amorphous InGaZnO4 generated with a cooling rate of 3 K/ps, O atom (bonded to 2 Ga and 2 Zn; 2.30 Å from the defect) at an O vacancy holding one H (charge +1; as H on metal; the missing O was bonded to 1 Ga and 2 Zn; nearest metals Ga at 1.5 Å, Zn at 2.0 Å, Zn at 2.6 Å, Ga at 2.9 Å and Ga at 2.9 Å)
functional: LAK on r²SCAN geometries
remark: such values missed their lab check; a learned potential made the glass; includes a lasting rearrangement of the glass
NQCC C_Q for ¹⁷O: 3.19 MHz